DFT results

tetragonal Cu$_2$MnGeS$_4$ [I$\bar{4}$2m], +1% biaxial strain parallel to (001) by r2SCAN meta-GGA => net spin moment 0.6 μB/atom